DFT results

Crystal  System  Theory  Remark  Result
Pd(100) with one Pd atom 3.9 Å below the surface replaced by Sc  -  rev-vdW-DF2  -  vertical position of Sc above the clean surface's outermost atoms -3.85 Å; off-centre displacement of the scandium atom 0.03 Å; Sc–Pd NN distance 2.75 Å; net Bader charge of Sc 1.53 e; maximum relaxation distance of any host atom 0.07 Å
Si/Ti-terminated C54-TiSi₂(131) with one Ti atom at 0.6 Å depth replaced by Sc  axis convention a < b < c  rev-vdW-DF2  -  vertical position of Sc above the clean surface's outermost atoms -0.35 Å; off-centre displacement of the scandium atom 0.27 Å; Sc–Si NN distance 2.59 Å; Sc–Ti NN distance 3.19 Å; net Bader charge of Sc 1.29 e; maximum relaxation distance of any host atom 0.24 Å
scandium replacing one host atom in the outermost plane of the tungsten (110) surface  -  rev-vdW-DF2  -  vertical position of Sc above the clean surface's outermost atoms 0.38 Å; off-centre displacement of the scandium atom 0.38 Å; Sc–W NN distance 2.87 Å; net Bader charge of Sc 1.24 e; maximum relaxation distance of any host atom 0.10 Å
Ir(100) with one Ir atom 1.8 Å below the surface replaced by Sc  -  rev-vdW-DF2  the real surface reconstructs, unlike this one  vertical position of Sc above the clean surface's outermost atoms -1.80 Å; off-centre displacement of the scandium atom 0.03 Å; Sc–Ir NN distance 2.66 Å; net Bader charge of Sc 1.46 e; maximum relaxation distance of any host atom 0.04 Å
Mo(100) with one Mo atom 4.6 Å below the surface replaced by Sc  -  rev-vdW-DF2  -  vertical position of Sc above the clean surface's outermost atoms -4.58 Å; off-centre displacement of the scandium atom 0.02 Å; Sc–Mo NN distance 2.76 Å; net Bader charge of Sc 1.19 e; maximum relaxation distance of any host atom 0.06 Å